Simulation summary

Crystal, Case, Method, Remark, Result
Al2O3 on In3GaZn2O8 (both amorphous), In atom (bonded to 6 O at 2.11 to 2.31 Å; 1.1 Å into the amorphous In3GaZn2O8 from the interface) in a stack, HSE06 ΔSCF, atoms' shifts narrowly missed their lab check; one small model of the interface, In 3d binding energy shift relative to the average inside the amorphous In3GaZn2O8 0.26 eV
a-In–Ga–Zn–O with cation ratio In:Ga:Zn = 1:2:1, "O atom (bonded to 1 In, 2 Ga and 1 Zn; 2.84 Å from the defect) at interstitial H (charge -1; as H on metal; nearest metals Zn at 1.8 Å, In at 1.9 Å, Zn at 2.8 Å, Ga at 3.0 Å and Zn at 3.2 Å)", r2SCAN meta-GGA, "not checked against measurements; a learned potential made the glass; usually not the lowest form at this charge; includes a lasting rearrangement of the glass; without the cell's charged background, about 0.2 eV higher per unit of positive charge; with the core hole its sign may differ", "initial-state O 1s binding energy relative to the average for oxygen in the defect-free film 0.25 eV; initial-state contribution to the O 1s binding energy shift, referenced to the same atom with no defect present -0.10 eV"
In at the Σ5 (310)[001] symmetric tilt grain boundary in bcc Mo, "most stable site, one solute atom per 0.78 nm²", r2SCAN meta-GGA, -, distance between the indium solute and its closest molybdenum neighbor 2.72 Å; q_Bader of the In solute -0.07 e; Voronoi cell volume of the In solute 18.5 Å3
gas-phase dissociation BH3(OMe2) → BH3 + Me2O, -, PBE0-D3(BJ)//ωB97X-D3(BJ), not checked against measurements, 0 K bond dissociation energy 0.81 eV